With LDA, we obtain for a neutral Se self-interstitial (Se_{i}) in ZrSeTe (P3m1) (27-site supercell, all Δμ = 0 relative to the elemental phases) an E_f of 2.00 eV. Calculations on a neutral vacancy on the N sublattice (V_{N}) (site 1 of 2) in beta-germanium nitride (P6_3/m) (42-site supercell, μ_Ge at the Ge-rich limit) with GGA-PBEsol (remark: doubtful: it includes the strain energy of another functional's geometry) yield an E_f of 2.51 eV. Calculations on a neutral vacancy on the Ti sublattice (V_{Ti}) in Zr2TiN3 (P2/m) (24-site supercell, all Δμ = 0 relative to the elemental phases) with MACE-MPA-0 (machine-learned potential) yield an E_f of 2.68 eV. Calculations on a neutral vacancy on the S sublattice (V_{S}) in CaYPS (Pmmm) (biaxially strained by -1.6% in the (100) plane (ordered-cell indices), supercell of 32 atoms, chemical potentials of the pure elements) with GGA-PBEsol yield an E_f of 4.49 eV. With AM05, we obtain for a neutral C-on-Si antisite (site 2 of 4) in CSi4 (C2/m) (30-atom cell, Si-rich) (remark: doubtful: it includes the strain energy of another functional's geometry) an E_f of -0.85 eV. With GGA-PBE, we obtain for a neutral vacancy on the Cu sublattice (V_{Cu}) (site 2 of 2) in ScCu2AlO4 (P2/m) (32-site supercell, all Δμ = 0 relative to the elemental phases) an E_f of 0.94 eV. Calculations on a neutral Sn vacancy (site 3 of 3) in Hf2ZrSn3N8 (P1) (28-atom cell, from the pure elements) with LDA (remark: doubtful: it includes the strain energy of another functional's geometry) yield an E_f of 8.60 eV. Calculations on a neutral Ge-on-Sn antisite defect (Ge_{Sn}) in SnGeO4 (Cmmm) (24-site supercell, all Δμ = 0 relative to the elemental phases) with PBE+D3(BJ) (remark: doubtful: it includes the strain energy of another functional's geometry) yield an E_f of -0.43 eV. With GGA-PBEsol, we obtain for a neutral Sb vacancy in K2SbNbO6 (Pmm2) (40-atom cell, from the pure elements) an E_f of 11.78 eV. With r²SCAN, we obtain for a neutral F vacancy (site 1 of 2) in CsHgF3 (P4/mmm) (under +2% of biaxial strain in the (001) plane, 30-atom cell, from the pure elements) an E_f of 3.49 eV. Calculations on a neutral vacancy on the Mg sublattice (V_{Mg}) (4-fold site) in Mg2AsI (R3m) (28-site supercell, all Δμ = 0 relative to the elemental phases) with GGA-PBE yield an E_f of 1.47 eV. With PW91, we obtain for a neutral O vacancy (next to 4 Mg) in MgZnO2 (P3m1) (32-atom cell, from the pure elements) (remark: doubtful: it includes the strain energy of another functional's geometry) an E_f of 6.11 eV. Calculations on a neutral S self-interstitial (S_{i}) in ZrTiS4 (P-3m1) (in-plane strain: +1% biaxial, plane: (0001), cell size: 24 atoms, μ_i = μ_i(pure element)) with PBE+D3(BJ) yield an E_f of 0.92 eV. Calculations on a neutral vacancy on the Ba sublattice (V_{Ba}) in perovskite barium zirconium sulfide (Pnma) (40-site supercell, all Δμ = 0 relative to the elemental phases) with PET-OMat-S (machine-learned potential) yield an E_f of 6.45 eV. With GGA-PBEsol, we obtain for a neutral S self-interstitial (S_{i}) in gamma-calcium sulfate (P6_222) (36-site supercell, all Δμ = 0 relative to the elemental phases) an E_f of 2.70 eV. Calculations on a neutral Al-on-In antisite defect (Al_{In}) in InGaAlAs3 (P3m1) (24-site supercell, all Δμ = 0 relative to the elemental phases) with SevenNet-l3i5 (machine-learned potential) yield an E_f of -0.69 eV. Calculations on a neutral vacancy on the Mo sublattice (V_{Mo}) in a sheet of WMoS4 (36-site supercell, all Δμ = 0 relative to the elemental phases) with GGA-PBE yield an E_f of 6.84 eV. Calculations on a neutral Se-on-Te antisite defect (Se_{Te}) in TeSe5 (P1) (30-site supercell, μ_Te at the Te-rich limit) with GGA-PBE yield an E_f of 0.05 eV. With r²SCAN, we obtain for a neutral Mn-on-Zn antisite in MnZn (Pm-3m) (32-atom cell, Mn-rich) (remark: doubtful: it includes the strain energy of another functional's geometry) an E_f of 0.36 eV. Calculations on a neutral Te-on-Se antisite defect (Te_{Se}) (next to 4 Cd) in Cd3Hg2Se2Te3 (Cm) (30-site supercell, all Δμ = 0 relative to the elemental phases) with PBE+D4 yield an E_f of 0.14 eV. With GGA-PBEsol, we obtain for a neutral vacancy on the O sublattice (V_{O}) (next to 1 W) in MoWO6 (P4mm) (32-site supercell, all Δμ = 0 relative to the elemental phases) an E_f of 3.34 eV. With vdW-DF2, we obtain for a neutral Ti vacancy in TiNbC2 (P4/mmm) (32-atom cell, from the pure elements) (remark: doubtful: it includes the strain energy of another functional's geometry) an E_f of 5.00 eV. Calculations on a neutral Hf-on-Zr antisite defect (Hf_{Zr}) (site 1 of 2) in HfZr3O8 (P-4m2) (48-site supercell, all Δμ = 0 relative to the elemental phases) with MACE-MPA-0 (machine-learned potential) yield an E_f of -0.61 eV. Calculations on a neutral Ge-on-Sn antisite defect (Ge_{Sn}) (site 3 of 3) in Sn3Ge4Si5 (P3m1) (36-site supercell, all Δμ = 0 relative to the elemental phases) with optB88-vdW (remark: doubtful: it includes the strain energy of another functional's geometry) yield an E_f of -0.51 eV. Calculations on a neutral C interstitial in Zr4CN3 (Pm-3m) (32-atom cell, from the pure elements) with PET-MAD-S 1.6 (machine-learned potential) yield an E_f of 4.13 eV. Calculations on a neutral S vacancy (next to 1 Cd and 3 Zn) in MgCdZn2S4 (P3m1) (32-atom cell, from the pure elements) with GGA-PBE yield an E_f of 3.11 eV. With SevenNet-l3i5+D3(BJ) (machine-learned potential), we obtain for a neutral Si self-interstitial (Si_{i}) in zinc silicon nitride (ZnSiN2) (P3m1) (36-site supercell, all Δμ = 0 relative to the elemental phases) an E_f of 2.72 eV. With PET-OMat-S (machine-learned potential), we obtain for a neutral In-on-As antisite defect (In_{As}) in zincblende indium arsenide (32-site supercell, μ_As at the As-rich limit) an E_f of 2.36 eV. Calculations on a neutral Ge-on-Si antisite defect (Ge_{Si}) (next to 2 C) in Sn2Si3C4Ge (Cm) (30-site supercell, all Δμ = 0 relative to the elemental phases) with GGA-PBE yield an E_f of 0.80 eV. Calculations on a neutral vacancy on the K sublattice (V_{K}) in CsKF2 (P4/mmm) (32-site supercell, all Δμ = 0 relative to the elemental phases) with GGA-PBEsol yield an E_f of 4.80 eV. With PW91, we obtain for a neutral vacancy on the Ir sublattice (V_{Ir}) in IrCoCu2Al4 (Cmm2) (32-site supercell, all Δμ = 0 relative to the elemental phases) (remark: doubtful: it includes the strain energy of another functional's geometry) an E_f of 3.09 eV. With GGA-PBEsol, we obtain for a neutral P vacancy (site 2 of 2) in Al5P2As2Sb (Imm2) (30-atom cell, from the pure elements) (remark: doubtful) an E_f of 4.11 eV.